Computed values

Crystal  Space group  experiment  Functional  Result
B2 PdAl  Pm-3m  PdAl (phase not stated): formation enthalpy = -39 kcal/mol (298 K)  r²SCAN  ΔH$_f$ -0.89 eV/atom
Ti$_2$O$_4$·3H$_2$O  C2  -  r2SCAN+rVV10  atomic volume 8.2 Å³/atom
Cl$_6$InSc  R3  -  r2SCAN+rVV10  atomic volume 26.0 Å³/atom
Hg$_2$Th  P6/mmm  -  GGA-PBEsol  net spin moment 0.00 μ_B/atom
ordered Cs$_{0.75}$Li$_{0.25}$Ga$_2$  I$\bar{4}$m2  -  r²SCAN  net spin moment 0.00 μ_B/atom
BaGa$_3$Pd  Cmcm  -  r²SCAN  phonon-limited resistivity at 300 K along the most conductive direction (r2SCAN) 24.61 uOhm cm; maximum-to-minimum directional resistivity ratio from the r²SCAN functional 1.58; phonon contribution to the resistivity at 77 K (Ziman formula, r2SCAN meta-GGA) 5.30 uOhm cm; phonon-limited (1/ρ)(dρ/dT) at T = 300 K from r2SCAN 0.35 % per K; τ$_{Drude}$ (300 K, r2SCAN) 10.9 fs; unscreened plasma frequency ω$_p$ from the r²SCAN functional 4.00 eV
Ag$_4$CdPt$_4$  I4/mmm  -  r²SCAN  ΔH$_f$ -0.08 eV/atom
BLiOs  P4/nmm  -  r2SCAN+rVV10  width of the hyperbolic energy window 0.09 eV; chroma in the L*a*b* color space 10; color coordinate L* 62; CIELAB a* -7; CIE b* -7; lowest plasma energy E$_p$ over electric-field directions 1.94 eV